(10-11) Al6 Ni1 surface (space group R-3), 13.8 Å thick film by r2SCAN+rVV10 -> DOS near EF (about ±0.2 eV) 0.362 states/eV per atom
(001) Sr1 Zn1 surface (space group Pnma), 12.4 Å thick film by PBEsol (remark: doubtful) -> DOS near EF (about ±0.2 eV) 0.914 states/eV per atom